cubic SrTiO$_3$ [Pm$\bar{3}$m], K dopant on a Ti site by r²SCAN -> distance between K and its nearest neighbor O in the -1 charge state 2.30 Å, distance of the K atom from the lattice site, charge -1 0.74 Å, distance between K and its nearest neighbor O in the -3 charge state 2.24 Å, distance of the K atom from the lattice site, charge -3 0.03 Å